Simulation summary

Q: What does HSE06 give for C on Si's site near the interface of nitrided SiO2 on the polar faces of 4H-SiC (1.1 Å into the 4H-SiC from interface 2, the C face, (000-1), of 4H-SiC against nitrided SiO2, at a site bonded to 2 C + 2 N) (remark: one site in one model; includes a wider rearrangement of the stack; its rebonding leaves an atom further out short of a bond; this method missed its lab check; includes rebonding)?
A: The vertical level above valence band of 4H-SiC (charge +1 to 0) is 2.55 eV, the relaxation energy after the vertical transition (charge +1 to 0) is 1.36 eV and the mass-weighted displacement ΔQ between the charge states (+1/0) is 8.1 amu^½ Å.

Task: estimate the HSE06 result for a vacant C site near the interface of Al2O3 on 4H-SiC(0001) (Al2O3 on silicon-face (0001) 4H-SiC, site in the SiC 1.4 Å away from interface 1, with 4 nearest-neighbour Si) (remark: one site in one model; a metastable level; the defect moves or rebonds away from this site; not converged with the cell's size; this method missed its lab check; includes rebonding).
Answer: vertical level above valence band of 4H-SiC (charge +4 to +3) 2.25 eV, relaxation energy after the vertical transition (charge +4 to +3) 1.92 eV and mass-weighted displacement ΔQ between the charge states (+4/+3) 4.4 amu^½ Å